Simulation summary

crystal & symmetry & case & functional & remark & result \\
\hline
amorphous Ga-Zn-O with Ga:Zn = 5:1 & - & O atom (bonded to 1 Ga and 2 Zn; to 2 Ga and 1 Zn without the defect; 3.86 Å from the defect) at an O vacancy (charge 0; the missing O was bonded to 2 Ga and 1 Zn; nearest metals Ga at 1.6 Å, Ga at 1.7 Å, Zn at 2.6 Å, Ga at 3.0 Å and Ga at 3.3 Å) & r2SCAN meta-GGA & not checked against measurements; a learned potential made the glass; with the core hole its sign may differ & O 1s XPS binding energy shift (initial-state approximation) referenced to the mean of all O sites in the defect-free film -0.27 eV; ΔE$_{B}$(O 1s, initial state) with respect to the same site in the defect-free cell -0.32 eV \\
bixbyite In$_{2}$O$_{3}$ & - & $\mathrm{As_{O}}$ center, total spin moment of 1 μB in the +2 charge state and 0 μB in the +1 charge state & r2SCAN meta-GGA & it has rearranged away from the named sites; one charge is never the lowest (negative U); the host also self-traps holes; such energies were too low in their lab check & vertical emission energy for radiative capture of a hole by the defect in charge state +1 0.22 eV; vertical optical ionization energy, hole to the valence band, initial charge state +2 1.58 eV \\
polar Pca2_1 ZrO$_{2}$(001) slab between the O faces of two IrO$_{2}$(100) electrodes shorted together & - & 8 cation planes thick, rutile IrO2 strained to fit the film, single domain, polarization counted from cubic fluorite, polarized from bottom to top, with one O moved from the film's outermost layer into the electrode at the bottom interface, one per 80 Å², neutral cell, planes counted from the interface that the polarization points away from & r²SCAN+rVV10 & not checked against measurements; an electrode reconstructed; the film didn't stay uniform, so its phase and any polarization are only the starting ones & defect-induced Δ(E$_{band}$ − E$_{F}$) in cation plane 7 -0.06 eV; defect-induced Δ(E$_{band}$ − E$_{F}$) in cation plane 8 -0.04 eV \\
hydroxylated α-Al$_{2}$O$_{3}$(0001) slab bearing 15.3 bridging OH per square nanometer of surface & - & band of the symmetric Mo-Cl stretch of Cl bonded to Mo (mixed with the motion of the slab's own bonds; one mode per cell) at the reacting site before the step O-MoCl4* + H2O → O-MoCl3(OH)* + HCl (earlier: MoCl5 binds at O-H and loses Cl as HCl), slab model with a cell area of 1.4 nm² & r²SCAN+rVV10 & - & avg. bond length (stretching bonds) 2.333 angstrom; longitudinal Cartesian force constant between the bonded atoms 9.8 eV/Å² \\
zincblende AsGa & - & $\mathrm{N_{As}}$-$\mathrm{Si_{Ga}}$, charge state -1, Cs symmetry & r2SCAN meta-GGA & - & Si-N bond distance at the defect in the 64-site cell with one k-point 1.721 angstrom; total spin magnetic moment 0 μ_B \\
single H$_{2}$S on free-standing 1L h-BN (one molecule) with a 13-atom vacancy of the three hexagons about one B, each of the 9 rim atoms bonded to one H & - & at the physisorption minimum & r²SCAN+rVV10 & - & COM–sheet midplane separation 0.79 angstrom; radial distance of the mass center from the surface normal through the defect center 0.04 angstrom; angle between the line from the molecule's S to the mean of its H and the normal that points away from the sheet 28 degrees; charge carried by the molecule according to Bader partitioning 0.02 e; shortest H(molecule)–H(sheet) distance 2.67 angstrom; shortest S(molecule)–H(sheet) distance 2.95 angstrom \\
dissociation of adsorbed Al(CH$_{3}$O)Cl into Al(CH$_{3}$O)* and Cl* on Al-terminated ZrAl$_{3}$(110) (D0₂₃ structure) & - & - & r²SCAN+rVV10//rev-vdW-DF2 & the same calculation in rev-vdW-DF2 missed its lab check & barrier height from the adsorbed reactant to the transition state 0.79 eV \\
gas-phase dissociation Nb(SiMe3)Cl4⁺ (rearranged) → NbCl4⁺ + SiMe3 & - & - & ωB97M-V//ωB97X-D3(BJ) & not checked against measurements & D(0 K) 2.94 eV \\
non-crystalline In–Ga–Zn oxide with [In]:[Ga]:[Zn] = 1:2:1 & - & Ga atom (bonded to 4 O; 3.89 Å from the defect) at an O vacancy (charge +2; the missing O was bonded to 1 In, 1 Ga and 2 Zn; nearest metals Ga at 2.5 Å, In at 2.6 Å, Zn at 2.6 Å, Zn at 3.4 Å and Ga at 3.5 Å) & HSE06 on r²SCAN geometries & such values missed their lab check; a learned potential made the glass & ⁷¹Ga NMR quadrupolar coupling parameter C_Q -19.1 MHz \\
N_O defect near the interface of SiO$_{2}$ with the polar faces of GaN & - & 6.0 Å inside the a-SiO$_{2}$ layer, measured from interface 2 with the N-face (000$\bar{1}$) of GaN, site bonded to 2 Si atoms & HISS & one site in one model; shallow levels aren't counted; includes a wider rearrangement of the stack; a more oxidized form may be more stable & stable charge state at the VBM of GaN 3 e; thermodynamically stable charge state at E$_{F}$ = E$_{CBM}$ in GaN -1 e \\
rocksalt-structured MgO/ZnO superlattice with (111) interfaces & - & alternating slabs of 1 and 1 cation planes, no applied stress, R$\bar{3}$m, pseudocubic basis (a ≤ b ≤ c), constant-strain value for one domain at 0 K & DFT-LDA & not checked against measurements; r2SCAN+rVV10 misses the rise in permittivity seen in real (Be,Mg)O films & orientationally averaged static dielectric constant 15.3; static dielectric constant along the stacking direction 13.6; static dielectric tensor component ε$_{aa}$ 15.3; static relative permittivity along the b axis 15.3; zero-frequency relative permittivity for E ∥ c 15.3 \\
surface-hydroxylated m-HfO$_{2}$(001) (7.6 OH_br/nm²) & - & Cl atom (in AlCl2; bonded to Al) of reacted AlCl3 (split into AlCl2 (on Hf and O) and Cl (on Hf)), adsorbate coverage of 0.95 per nm² & HSE06 ΔSCF on r²SCAN+rVV10 geometries & not checked against measurements; other products may be lower & Cl 2p3/2 core-level shift (CLS) from the line of Cl bound to Al in gas-phase AlCl$_{3}$ -2.91 eV \\
slab of Ge(111) whose top-layer atoms are each capped with one H & - & etch step (*Ge)GeH3 + HF(g) → *GeH + GeH3F(g) (HF breaking the last Ge-Ge back bond), lateral cell size: 1.25 nm² & transition-state theory on rev-vdW-DF2//r²SCAN+rVV10 & r2SCAN+rVV10 missed its lab check on barriers & log10 of the reaction rate per free site in s⁻¹ from the gas phase at 1 Torr and 25 °C -21.5; log10 of the reaction rate per free site in s⁻¹ from the gas phase at 1 Torr and 250 °C -11.1; log10 of the reaction rate per free site in s⁻¹ from the gas phase at 1 Torr and 600 °C -5.6; base-10 logarithm of the first-order rate constant in s⁻¹ for reaction of the adsorbed reactant at 25 °C -14.6 \\
wurtzite AlN & P63mc & Y on Al's site next to a vacancy of N, charge -1, spin 1, about Cs symmetry, nucleus: N with 4 Al at 1.87 to 1.94 Å, 3.56 Å from the atom with the most spin, mean of 2 alike & PBEsol on HSE06 geometries & the ground state is unsure & ¹⁴N Fermi contact hyperfine constant 13.0 MHz; ¹⁴N anisotropic hyperfine constant b (A∥ = a + 2b) 1.22 MHz; ¹⁴N nuclear quadrupole coupling constant -0.21 MHz; net unpaired spin inside the atomic Voronoi polyhedron 0.063 electrons \\
freestanding ZrO$_{2}$ membrane with (001) faces and 6 cation layers, derived from the polar oIII polymorph (Pca2_1) & - & [001] polar axis, 1×2 in-plane cell, 2 × (OH⁻ added to the positive side, H⁺ to the negative side), 2 × Zr→Nd substitution and 1 × O vacancy in each 53 Å² cell, dopants at mid-thickness & r²SCAN+rVV10 & not checked against measurements & dopant-induced mean bond-vector change of cation layer 1 (layers counted from the polarization's positive face) 0.03 angstrom; dopant-induced mean bond-vector change of cation layer 2 (layers counted from the polarization's positive face) 0.05 angstrom; dopant-induced mean bond-vector change of cation layer 3 (layers counted from the polarization's positive face) 0.19 angstrom; dopant-induced mean bond-vector change of cation layer 4 (layers counted from the polarization's positive face) 0.42 angstrom; dopant-induced mean bond-vector change of cation layer 5 (layers counted from the polarization's positive face) 0.54 angstrom; dopant-induced mean bond-vector change of cation layer 6 (layers counted from the polarization's positive face) 0.50 angstrom \\
the reaction SiH2I2* → SiHI2* + H* on Si-terminated NbSi2(10-12) precovered with 16.3 F per nm² & - & 1.53 nm² cell & r²SCAN+rVV10//rev-vdW-DF2 & the same calculation in rev-vdW-DF2 missed its lab check on clean surfaces' barriers; the layer has a lower arrangement that the search missed; the surface itself rearranges; the layer rearranges into a higher form than its reference, and a lower one may exist; may include a further rebuilding of the surface; only an estimate, as no saddle converged & E$_{TS}$ relative to the gas-phase reactant 1.80 eV \\